Simulation summary

At the DFT (r2SCAN) level, Cs2PtTeO6 (space group P-3m1, no. 164) shows an electron effective mass m* of 4.22 mₑ.
According to optPBE-vdW, SnWO5 (space group C2) (+3% uniaxial strain along [010], other dimensions held) has an electron effective mass m* of 1.45 mₑ.
At the DFT (LDA) level, Mg2YSbO6 (space group R3) shows an electron effective mass m* of 0.45 mₑ.
According to PBEsol+D3(BJ), SrCaS2O8 (space group R-3, no. 148) has an electron effective mass m* of 0.49 mₑ.
According to DFT (r2SCAN), C14H12O8S4 (space group P-1, no. 2) (+2.4% [100] uniaxial strain) has an electron effective mass m* of 3.40 mₑ.
At the DFT-PBEsol level, SnSi4C5 (space group P3m1) shows an electron effective mass m* of 0.36 mₑ.
At the HISS+SOC level, C10H8I2N2Ni (space group C2/c, no. 15) (using the C10H8I2N2Pt cell parameters) (remark: doubtful) shows an electron effective mass m* of 4.03 mₑ.
According to mTASK, CsNa2TaSe3O (space group Cm, no. 8) has an electron effective mass m* of 1.72 mₑ.